{"compound": "dissociation of adsorbed CH2C(CH)C(CH2)O into adsorbed CH2C(C)C(CH2)O and H on Ru(10-11)", "method": "rev-vdW-DF2", "remark": "not checked against measurements", "reaction energy (each species adsorbed separately) [eV]": -0.48}
{"compound": "methylated amorphous SiO2 as a model for SiOCH, with 2.8 Si–CH3 nm⁻² and 1.4 OH nm⁻²", "system": "benzenethiol adsorbed, in-plane cell area 1.45 nm²", "method": "optB88-vdW//r2SCAN+rVV10", "remark": "not checked against measurements; one patch of a glass that a learned potential made; the slab may have a lower form", "molecular adsorption energy (negative if bound) [eV]": -1.03}
{"compound": "wurtzite GaN with Mg on 4.17% of the cation sites and Si on 4.17% of the cation sites", "system": "stress-free, one quasi-random Ga44Mg2Si2N48 cell", "method": "LDA", "remark": "not checked against measurements", "longitudinal sound speed along c at open circuit [km/s]": 8.22}
{"compound": "(0001) surface of β-Si3N4 covered by 6.0 NH2 and 6.0 NH per nm²", "system": "reaction Hf-N-H* + Ti(NMe2)4 → Hf-N-Ti(NMe2)3* + HNMe2 (next cycle's ligand exchange; following N-H* + HfCl4 → N-HfCl3* + HCl and then N-HfCl3* + NH3 → N-HfCl2(NH2)* + HCl and then N-HfCl2(NH2)* + NH3 → N-HfCl(NH2)2* + HCl and then N-HfCl(NH2)2* + NH3 → N-Hf(NH2)3* + HCl; the grafted Hf is bonded to one N and two NH2 of the surface), in-plane supercell area 1.50 nm²", "method": "transition-state theory on ωB97M-V//r2SCAN+rVV10", "remark": "r2SCAN+rVV10 missed its lab check on barriers", "log10 of the rate constant of crossing the barrier in s⁻¹ (from the adsorbed state, 100 °C)": 1.4, "log10 of the rate constant of crossing the barrier in s⁻¹ (from the adsorbed state, 200 °C)": 3.5, "log10 of the rate constant of crossing the barrier in s⁻¹ (from the adsorbed state, 300 °C)": 4.9, "log10 of the rate constant of crossing the barrier in s⁻¹ (from the adsorbed state, 400 °C)": 5.9}
{"compound": "amorphous InGaZnO4", "system": "Ga atom (neighbours O at 1.89, 1.94, 1.97 and 1.99 Å; H at 1.64 Å; nearest metal In at 2.97 Å; 1.64 Å from the defect) at an O vacancy holding one H (charge 0; as H on metal; the missing O was bonded to 2 In, 1 Ga and 1 Zn; nearest metals Ga at 2.1 Å, In at 2.2 Å, Zn at 2.3 Å, In at 2.3 Å and Zn at 3.3 Å)", "method": "HSE06 on r2SCAN geometries", "remark": "not checked against measurements; a learned potential made the glass; the structure isn't a minimum in HSE06; it may ionize in a larger cell; this method's Ga and In couplings were 30 to 70% too small in two measured radicals; the isotropic part lacks core polarization; this form is never the stable one in HSE06", "isotropic ⁶⁹Ga hyperfine coupling [MHz]": 182, "principal ⁶⁹Ga hyperfine value (smallest in size) [MHz]": 173, "principal ⁶⁹Ga hyperfine value (middle in size) [MHz]": 174, "principal ⁶⁹Ga hyperfine value (largest in size) [MHz]": 200}
{"compound": "the gas-phase reaction SbH2(iBu) → SbH2 + iBu", "method": "a collision-limit estimate on ωB97M-V//PBE0-D3(BJ)", "remark": "not checked against measurements", "log10 of an upper bound on the high-pressure rate constant in s⁻¹ (200 °C)": -6.1, "log10 of an upper bound on the high-pressure rate constant in s⁻¹ (300 °C)": -1.7, "log10 of an upper bound on the high-pressure rate constant in s⁻¹ (400 °C)": 1.3}
{"compound": "gas-phase dissociation Mo(EtCp)⁻ → Mo + EtCp⁻", "method": "ωB97M-V//ωB97X-D3(BJ)", "remark": "not checked against measurements", "dissociation energy at 0 K [eV]": 1.55}
{"compound": "clean (2×2)-reconstructed GaAs(111)B surface", "system": "reaction H2(g) → H* + H* (dissociative adsorption) at two atoms of one trimer (bare As and bare As), in-plane supercell area 1.66 nm²", "method": "RPBE//r2SCAN+rVV10", "remark": "not checked against measurements", "adsorption energy before reaction (negative if bound) [eV]": 0.00, "reaction energy (from the separated reactants to the product) [eV]": 0.46}
{"compound": "the aqueous cleavage of the Si-O bond of Si(CH3)2F-OSiH3 (a cluster model of a low-k organosilicate) by HF", "system": "3 further explicit waters, etchant at 1 mol/L, associative path", "method": "DLPNO-CCSD(T)/CBS//B3LYP-D4 plus ωB97M-V/SMD solvation", "remark": "this method missed its lab check", "Gibbs energy of the reactant complex relative to the separated reactants (25 °C) [kJ/mol]": 34.1, "Gibbs energy of the first transition state relative to the separated reactants (Si-F forms and 2 H transfers, 25 °C) [kJ/mol]": 80.1, "Gibbs energy of the intermediate relative to the separated reactants (adduct, 25 °C) [kJ/mol]": 74.5, "Gibbs energy of the second transition state relative to the separated reactants (Si-O breaks and H transfer, 25 °C) [kJ/mol]": 76.4, "Gibbs energy of the product complex relative to the separated reactants (25 °C) [kJ/mol]": 21.9}
{"compound": "amorphous In-Zn mixed oxide with a molar In-to-Zn ratio of 1:1", "system": "O atom (bonded to 1 In and 3 Zn; 3.83 Å from the defect) at interstitial H (charge -1; as a hydroxyl; nearest metals Zn at 2.4 Å, Zn at 2.4 Å, Zn at 2.5 Å, In at 2.7 Å and In at 3.0 Å)", "method": "LAK on r2SCAN geometries", "remark": "such values missed their lab check; a learned potential made the glass; it may ionize in a larger cell; metals trap two of the electrons, and in HSE06 such forms are almost never as stable as charge +1", "quadrupole coupling C_Q of ¹⁷O [MHz]": -2.08}
{"compound": "gas-phase ligand exchange Al(CH3CH(CH3)O)(CH3)2 + SiH3N(CH3)2 → Al(CH3CH(CH3)O)(N(CH3)2)(CH3) + SiH3CH3", "method": "ωB97X-D3(BJ)", "Al-C distance (reacting bond in the first reactant) [Å]": 1.95, "Al-C Mayer bond order (reacting bond in the first reactant)": 1.08, "Hirshfeld charge on the Al in the first reactant [e]": 0.61, "Si-N distance (reacting bond in the second reactant) [Å]": 1.72, "Si-N Mayer bond order (reacting bond in the second reactant)": 1.11, "Hirshfeld charge on the Si in the second reactant [e]": 0.34}
{"compound": "wet-etch step in which aqueous F⁻ breaks the Si-O bond of the SiO2 cluster model Si(OSiH3)(OH)2-OH", "system": "explicit solvation by 3 further H2O, 1 mol dm⁻³ etchant, associative mechanism as an alternative to the lowest route found", "method": "ωB97M-V/SMD//B3LYP-D4", "remark": "this method missed its lab check", "Gibbs energy barrier at 25 °C (largest rise from the reactants or any minimum reached first) [kJ/mol]": 86.2}
{"compound": "adsorption system BH2OC(CH3)(CHC(CH3)(O)) on platinum (111)", "method": "RPBE//rev-vdW-DF2", "remark": "the same calculation in rev-vdW-DF2 missed its lab check", "adsorption energy (negative if bound) [eV]": 1.45, "formation energy (against BH3(g), H2O(g), CH4(g) and H2(g)) [eV]": 6.09}
{"compound": "B20 cobalt monosilicide", "space_group": "P213", "system": "Mg dopant on a Co site", "method": "RPBE", "remark": "not checked against measurements", "lowest principal value of the elastic dipole (positive if it expands the crystal) [eV]": 10.3, "middle principal value of the elastic dipole (positive if it expands the crystal) [eV]": 10.3, "highest principal value of the elastic dipole (positive if it expands the crystal) [eV]": 14.5}
{"compound": "amorphous In-Ga-Zn-O (In:Ga:Zn = 1:1:2)", "system": "In atom (bonded to 6 O at 2.11 to 2.27 Å), defect-free quenched configuration #4", "method": "r2SCAN", "remark": "such values missed their lab check, which had only other elements; a learned potential made the glass", "quadrupole coupling C_Q of ¹¹⁵In [MHz]": -171, "field-gradient asymmetry η": 0.75}
{"compound": "Si (Fd-3m) with B on 3.12% of the Si sites (1.5×10²¹ cm⁻³)", "system": "periodic array of neutral dopants, at the undoped r2SCAN lattice, no spin-orbit coupling", "method": "LAK on r2SCAN geometries", "remark": "the same calculation in HSE06 missed its lab check", "calculated change in the band gap (undoped host with as many holes in jellium) [eV]": 0.032, "optical effective mass (undoped host with as many holes in jellium) [m_e]": 0.411, "unscreened plasma energy (undoped host with as many holes in jellium) [eV]": 2.28}
{"compound": "hydroxylated wurtzite ZnO(0001) (5.6 bridging OH/nm²)", "system": "full inhibitor layer of butanethiol (bound by BuSH + OH* → C4H9S* + H2O), supercell area 1.44 nm², surface density 5.5 molecules per nm²", "method": "r2SCAN+rVV10", "mean length of the S-Zn bonds to the surface [Å]": 2.40, "mean Bader charge of a molecule's largest adsorbed fragment [e]": -0.49, "change in the cell's dipole moment from the uninhibited surface (positive if its positive end points outward) [e Å]": -0.66}
{"compound": "one Ar atom on free-standing pristine monolayer 1H-MoS2", "method": "RPBE-D3(0) on r2SCAN+rVV10 geometries", "remark": "r2SCAN+rVV10 missed its lab check on the few such cases measured; partly strain, at r2SCAN+rVV10's lattice constant", "energy relative to the free gas (at the transition state for passing through) [eV]": 13.47, "barrier to pass through the sheet from its physisorption well [eV]": 13.56}
{"compound": "cleavage of CH3NC(CH2)NCH2* into CH3NCCH2* and CH2N* on MnP-type RhSi(011) terminated by Si (axis convention b < a < c)", "method": "harmonic transition-state theory on optB88-vdW//rev-vdW-DF2", "remark": "the same calculation in rev-vdW-DF2 missed its lab check on barriers", "log10 of the forward rate constant in s⁻¹ (200 °C)": 6.6, "log10 of the forward rate constant in s⁻¹ (300 °C)": 8.0, "log10 of the forward rate constant in s⁻¹ (400 °C)": 8.9, "log10 of the backward rate constant in s⁻¹ (300 °C, per site at unit coverages)": 5.5}
{"compound": "gas-phase dissociative ionization e⁻ + BMe(NMe3) → BMe + NMe3⁺ + 2 e⁻", "method": "ωB97M-V//ωB97X-D3(BJ)", "remark": "not checked against measurements", "thermochemical threshold energy at 0 K [eV]": 8.22}
{"compound": "the first transition state in the aqueous oxidation of the Si-H bond of Si(GeH3)(OH)2-H (a cluster model of SiGe) by HO2⁻", "system": "3 further explicit waters, etchant at 1 mol/L, multistep oxidation; at this point: Si-O forms", "method": "ωB97M-V/SMD//B3LYP-D4", "Si-H Wiberg bond order (bond to the leaving group)": 0.82, "intrinsic atomic orbital charge on the central Si [e]": 1.26, "intrinsic atomic orbital charge on the leaving H [e]": -0.25, "Si-O Wiberg bond order (forming bond)": 0.18}
{"compound": "ScSn2", "space_group": "I41/amd", "system": "r²SCAN geometry", "method": "r2SCAN with spin–orbit coupling + Boltzmann transport with a constant mean free path", "remark": "the same calculation in r2SCAN missed its lab check; so anisotropic that a polycrystal's value can lie far from the mean", "ordinary weak-field Hall coefficient at 295 K (negative if electron-like) (field along a) [×10⁻¹⁰ m³/C]": -1.50, "ordinary weak-field Hall coefficient at 295 K (negative if electron-like) (field along c) [×10⁻¹⁰ m³/C]": -0.395, "ordinary weak-field Hall coefficient at 295 K (negative if electron-like) (averaged over directions) [×10⁻¹⁰ m³/C]": -1.13}
{"compound": "silicon carbide", "space_group": "F-43m", "system": "CTB on (111), rotation-type twin, free-carrier density 10×10²⁰ e⁻/cm³", "method": "r2SCAN", "remark": "not checked against measurements", "fault energy [mJ/m²]": 42.2}
{"compound": "Al(NMe2)3 adsorbed on bare anatase TiO2(101)", "system": "coverage 0.86 × 10¹⁴ cm⁻², molecular state", "method": "r2SCAN+rVV10", "remark": "not checked against measurements; the gap nearly closes, so it's sensitive to the cell and method; counts from the monomer, though the vapour can be largely dimers; at best metastable, as a reacted form is lower in r2SCAN+rVV10", "adsorption energy (negative if bound) [eV]": -3.17}